Calculated properties

formula, symmetry, case, functional, remark, result, observed
GeSnO4, Pmmm, -, PBE, doubtful: it includes the strain energy of another functional's geometry, enthalpy of formation -1.54 eV/atom, -
CoAl2 intermetallic, "P-3m1, #164", "(10-10) slab, 4.8-Å-thick slab", PBE, -, average distance from each atom to its closest neighbor 2.474 angstrom; distance between the top and bottom atomic planes of the slab 3.595 angstrom; shortest interatomic distance 2.329 angstrom, -
NiPd intermetallic, "P-3m1, #164", "(10-10) slab, 7.0-Å-thick slab", PBE, -, average distance from each atom to its closest neighbor 2.490 angstrom; distance between the top and bottom atomic planes of the slab 5.499 angstrom; shortest interatomic distance 2.394 angstrom, -
LiSc, P4/mmm, -, PBEsol, -, average volume per atom 21.4 Å3/atom, -
ordered Hf0.6Zr0.4N, "R-3m, #166", "neutral vacant Hf site (site 1 of 2), periodic cell with 30 atoms", LDA, -, electronic DOS in a window of about ±0.4 eV centered on the Fermi energy 0.252 states/eV per atom, -
titanium silicide (TiSi), -, "(100)-oriented film, t ≈ 10 Å, outermost Si atoms replaced with V", PBEsol, doubtful, separation between a replacement atom and the closest atom in the rest of the thin film 2.046 angstrom, -
NiAl2 intermetallic, "C2/m, #12", "(100) slab, 18.9-Å-thick slab", PBEsol, -, electronic DOS in a window of about ±0.2 eV centered on the Fermi energy 0.419 states/eV per atom, -
vanadium rhenium silicide (VReSi4), "C2/m, #12", "(100) slab, 7.7-Å-thick slab", LDA, -, calculated VBM–CBM gap 0.00 eV, -
tantalum silicide (Ta2Si), "I4/mcm, #140", "(101) slab, 5.8-Å-thick slab", PBE, -, WF 4.02 eV, -
Au(110) slab, "Fm-3m, #225", 7.2-Å-thick slab, PBEsol, -, electronic DOS in a window of about ±0.2 eV centered on the Fermi energy 0.325 states/eV per atom, -
hafnium zirconium niobium nitride (Hf2Zr2NbN5), "R3m, #160", "P atom occupying a N lattice site (next to 3 Hf and 3 Nb), 1 in every 20 substituted", PBE, -, electronic DOS in a window of about ±0.4 eV centered on the Fermi energy 0.325 states/eV per atom, -
LaSeBr, Pnma, -, PET-MAD-S 1.6 (machine-learned potential), -, min. optical phonon freq. at Γ (imag. as negative) 28.89 cm⁻¹, -
Hf2ZrSi3N8, P1, -, r2SCAN, doubtful: it includes the strain energy of another functional's geometry, enthalpy of formation -1.31 eV/atom, -
ordered Sn0.5Si0.5C, "P3m1, #156", "neutral vacant Sn site (site 1 of 3), periodic cell with 36 atoms", PBEsol, doubtful, calculated largest spacing between adjacent energy levels near the Fermi level 0.234 eV, -
MgScGaO4, R3m, "Pb substituting for Ga, 1 in 4", SCAN, -, calculated occupied-unoccupied gap 0.000 eV, -
rock-salt NZr(110) slab, "Fm-3m, #225", 11.4-Å-thick slab, SevenNet-l3i5 (machine-learned potential), -, specific surface energy 2.25 J/m², -
BaSrHgBi2, Ima2, -, PBEsol, -, avg. distance from Sr to its 8 NNs 3.508 angstrom, -
PtSe2Te2Zr, "Pm, #6", "ultrathin sheet, 2-layer", PBE+D3(BJ), doubtful, WF 4.82 eV, -
ordered Ga3.5Al0.5NP3, "R3m, #160", -, PBE, -, cell parameter a 3.728 angstrom; cell length c 73.35 angstrom, -
indium aluminum oxide (InAlO3), "R32, #155", -, HSE06@PBE, -, calculated largest spacing between adjacent energy levels near the Fermi level 3.898 eV; calculated occupied-unoccupied gap 3.898 eV, -
Mg3Zn2O5, C2/m, "(100) surface, 8.6 Å film", PBEsol, -, WF 5.12 eV, -
Co2CuFeMn2Ni2, "P4mm, #99", -, PBEsol, doubtful, electronic DOS in a window of about ±0.4 eV centered on the Fermi energy 0.848 states/eV per atom; degree of spin polarisation around EF -2.72 %, -
indium gallium phosphide (In2GaP3), "Imm2, #44", "(010) slab, 6.1-Å-thick slab", PBEsol, -, electron affinity 4.52 eV, -
wurtzite OZn, "P63mc, #186", -, HSE06, -, calculated largest spacing between adjacent energy levels near the Fermi level 2.436 eV; calculated occupied-unoccupied gap 2.436 eV, band gap = 3.2 eV (300 K)
titanium niobium indium carbide (TiNbInC), "P-6m2, #187", -, PBE, -, average volume per atom 15.5 Å3/atom, -
zinc-blende HgSe, F-43m, "(110) surface, 11.1 Å film", TPSS, doubtful: it includes the strain energy of another functional's geometry, specific surface energy 0.12 J/m², -
aluminum tantalum oxide (AlTaO4), "C2/m, #12", "(100) slab, 5.8-Å-thick slab", SevenNet-0 (machine-learned potential), -, specific surface energy 0.64 J/m², -
magnesium zinc sulfide (MgZn2S3), "P3m1, #156", "Te atom occupying a S lattice site (site 5 of 6), 1 in every 24 substituted", revTPSS, -, calculated largest spacing between adjacent energy levels near the Fermi level 2.010 eV; calculated occupied-unoccupied gap 2.010 eV, -
rutile-type O2Ru(001) slab, -, 4.6-Å-thick slab, PBEsol, -, specific surface energy 2.30 J/m², -
GaAl2As3, Imm2, "(010) surface, 12.2 Å film", LDA, -, ionisation energy 5.33 eV, -
Mn3Sn, P63/mmc, "(0001) surface, 6.4 Å film", PBE, doubtful: it includes the strain energy of another functional's geometry, specific surface energy 1.57 J/m², -
GeSi11, "Cm, #8", "neutral vacant Si site (site 1 of 11), periodic cell with 36 atoms", HSE06, doubtful, total spin moment ms of the cell 2 μB; max. atomic spin moment ms 0.203 μB, -